Simulation summary

* amorphous InGaZnO4, H atom (of a hydroxyl; nearest O at 1.000 and 1.61 Å; its O has Ga at 1.96 Å (which has 5 O), Zn at 2.07 Å (5 O), In at 2.55 Å (5 O)) at interstitial H (charge -1; as a hydroxyl; nearest metals Ga at 2.6 Å, Zn at 2.6 Å, Zn at 2.8 Å, In at 2.9 Å and In at 3.1 Å): LAK on r2SCAN geometries (remark: such values missed their lab check, which had only other elements; a learned potential made the glass; metals trap two of the electrons, and in HSE06 such forms are almost never as stable as charge +1) ²H quadrupolar coupling constant (C_Q) 0.186 MHz, η (EFG) 0.02
* P21/c Hf0.5Zr0.5O2 with 12.5% of the cations replaced by Sc, charge-balanced by O vacancies at 3.12% site concentration, lattice-matched to the polar phase's (111) plane under +2% biaxial strain, own minimum-energy orientation, cation disorder from a single Hf14Zr14Sc4O62 SQS: r2SCAN+rVV10 (remark: not checked against measurements) εr^S (static, mean) 19.3, out-of-plane static permittivity at fixed strain, long axis about 55° and twofold axis about 55° from the film normal, with the normal inside the obtuse monoclinic angle 20.3, average ion-clamped dielectric constant ε∞ 4.77, lowest principal low-frequency permittivity at constant strain, electronic plus ionic 16.9, intermediate principal static dielectric constant at constant strain 20.4, largest principal low-frequency dielectric constant, clamped (fixed strain) 20.5
* lone Mo adatom on the Sn-alloyed Ru(0001) surface, with Sn in 25% of top-layer sites: transition-state theory on RPBE with PBEsol's prefactor (remark: not checked against measurements; the added element's arrangement is assumed) Γ_hop per path in the easiest direction at 25 °C 1.3e-14 s⁻¹, Γ_hop per path in the easiest direction at 100 °C 2.5e-09 s⁻¹, Γ_hop per path in the easiest direction at 250 °C 0.0028 s⁻¹, Γ_hop per path in the easiest direction at 400 °C 6.4 s⁻¹
* HF adsorbed on GaN(10-10), with one F on each top Ga and one H on each top N, associative (non-dissociative) adsorption at 1.01 nm⁻²: r2SCAN+rVV10 distortion energy of the surface on adsorption 0.08 eV, adsorbate deformation energy 0.02 eV, interaction energy of the strained adsorbate and surface in the distortion/interaction analysis -0.72 eV, dispersion component of the adsorption energy from the nonlocal correlation functional -0.09 eV, ΔZPE_ads 0.08 eV, highest harmonic wavenumber of the adsorbate 3607 cm^-1